A Ge-on-Bi substitution (Ge_Bi) (site 3 of 4) in BiBr (P-1) (on 1 of 16 sublattice sites) was studied in HSE06+D3(BJ) (remark: doubtful: it includes the strain energy of another functional's geometry), where its substitution energy equals 1.21 eV.